First-principles data

Calculations on AlTaO4 (aluminum tantalum oxide) (space group P2/c, No. 13) (pressurized to 3 GPa) with PBEsol yield an enthalpy relative to the P-4m2 phase of -184.9 meV per atom. With PBEsol, we obtain for BiSbO4 (space group Pnna, No. 52) (pressurized to 5 GPa) an enthalpy relative to the P-4m2 phase of -289.8 meV per atom. Calculations on ScTaO4 (scandium tantalum oxide) (space group P2/c, No. 13) (pressurized to 10 GPa) with PET-OMAD-S (machine-learned potential) yield an enthalpy relative to the P-4m2 phase of -42.90 meV per atom.